HSE06+D3(BJ) gives ZrTiSe2Te2 (P-3m1) a density of states within about 0.2 eV of the Fermi level of 0.183 states/eV per atom. optB86b-vdW gives NiAg4 (Immm) (on the lattice of AuAg4) a density of states within about 0.2 eV of the Fermi level of 0.633 states/eV per atom. GGA-PBEsol gives In2Ga2PSb3 (P3m1) (at 2 GPa) a volume of 28.3 Å³ per atom. mBJ gives LaYTa2O8 (I-4) a calculated smallest direct gap of 5.426 eV. r²SCAN+D3(BJ) gives VSn2S4Se2 (P-3m1) a density of 4.775 g/cm³, a mean distance to the nearest neighbour of 2.543 Å, a lattice constant a of 3.633 Å, a lattice constant c of 17.48 Å and a mean distance from the V site to its 6 nearest neighbours of 2.438 Å. HSE gives CsSn4Bi3 (P4/mmm) (remark: doubtful) a density of states within about 0.2 eV of the Fermi level of 0.314 states/eV per atom. r²SCAN gives Ag2Bi2ZrO4Se2 (I4/mmm) (+1.5% biaxial strain in the (001) plane, other dimensions held) (remark: doubtful) an extinction coefficient at 589 nm of 0.905. HSE06+D3(BJ) predicts that C10H6N4O4 (Fmmm) (at 1.5 GPa) has a calculated smallest direct gap of 2.988 eV. r²SCAN predicts that GdY3Sc4O12 (Pm) has a formation energy of -3.85 eV per atom. SevenNet-0 (machine-learned potential) gives BaIrGa2 (Cmcm) (remark: doubtful: it relaxed to a cell whose proportions differ from the given one's by over 8%) a volume of 23.3 Å³ per atom. GAM gives AgHg2InSe4 (P1) a volume of 31.9 Å³ per atom. r²SCAN predicts that MnRuZnGa (F-43m) (spins parallel) has a volume of 13.6 Å³ per atom. PET-MAD-S 1.6 (machine-learned potential) predicts that GeSc2S4 (C2/m) has a bulk modulus of 57 GPa. r²SCAN gives SnCdSSe (P2/m) a volume of 23.9 Å³ per atom. Experimentally, Mg2GeO4 (spinel, Fd-3m) has a refractive index of 1.768 (at 589 nm). GGA-PBEsol predicts that Mg2GeO4 (C2/m) has a refractive index at 193 nm of 2.073, an extinction coefficient at 193 nm of 0.420 and a long-wavelength refractive index (mean over directions) of 1.900. r²SCAN predicts that Zr4GeCdC2 (P-6m2) has a density of states within about 0.2 eV of the Fermi level of 0.435 states/eV per atom. WC predicts that Sr2FeZnO6 (Fm-3m) (at 3 GPa) has a density of states within about 0.2 eV of the Fermi level of 0.420 states/eV per atom, a spin polarisation near the Fermi level of -84.31 % and a largest spin moment on one atom of 2.334 μB. Experimentally, unstrained NbSe2 (trigonal prismatic polymorph) has a band gap of 0 eV (a metal, no gap). N12-SX gives 1T-NbSe2 (P-3m1) (+2.4% uniaxial strain along [11-20], other dimensions held) a calculated band gap of 0.00 eV. GGA-PBEsol predicts that ScTi3N4 (P63/mmc) has a formation energy of -1.93 eV per atom. vdW-DF-cx gives Y2TaMoCSi2 (Cm) (on the lattice of Y2CrMoCSi2) a density of states within about 0.2 eV of the Fermi level of 0.427 states/eV per atom. PET-OMat-S (machine-learned potential) predicts that Nb2Mn (P-3m1) has a volume of 15.8 Å³ per atom. GGA-PBEsol predicts that Y2Au2ZnHg2 (P-1) (P-1 order with 75% unlike pairs) has a formation energy of -0.60 eV per atom. LDA predicts that Rh2B3 (P63/mmc) has a volume of 9.5 Å³ per atom. r²SCAN+D3(BJ) gives MgCu2F12 (P-4m2) (at 0.5 GPa) a change in volume of -1.533 %. GGA-PBEsol predicts that La2MnRu3As4 (P-4m2) has a volume of 18.1 Å³ per atom. GGA-PBEsol predicts that WNi8 (I4/mmm) has an elastic constant C33 of 331.4 GPa, an elastic constant C44 of 148.7 GPa, a Poisson's ratio (Hill average) of 0.317, a longitudinal speed of sound in a polycrystal of 5.899 km/s, a transverse speed of sound in a polycrystal of 3.051 km/s and an elastic Debye temperature of 459.3 K. BLYP gives Ru5InAl4 (P4/mmm) (on the lattice of Fe5InAl4) a calculated band gap of 0.00 eV. rev-vdW-DF2 gives PtC2O4 (P21/c) a calculated smallest direct gap of 1.262 eV. HSE predicts that In3Al2P3As2 (R3m) (-3.6% biaxial strain in the (0001) plane) has a calculated band gap of 1.32 eV. r²SCAN gives Cu8Al3 (C2/m) a lattice constant a of 8.255 Å, a lattice constant b of 3.560 Å, a lattice constant c of 9.401 Å, a density of 7.329 g/cm³, a mean distance to the nearest neighbour of 2.550 Å and a β of the conventional cell of 104.8 °. LDA predicts that barium bismuthate (BaBiO3) (Pm-3m) (at 2 GPa) has a reflectance at 589 nm of 7.388 %, a refractive index at 589 nm of 1.716, an extinction coefficient at 589 nm of 0.188, a refractive index at 193 nm of 2.321 and an extinction coefficient at 193 nm of 1.382. PET-OMAD-S (machine-learned potential) predicts that Nb2W3 (R-3m) has an elastic constant C44 of 83.31 GPa, a Poisson's ratio (Hill average) of 0.346, a longitudinal speed of sound in a polycrystal of 4.763 km/s, a transverse speed of sound in a polycrystal of 2.312 km/s and an elastic Debye temperature of 304.8 K.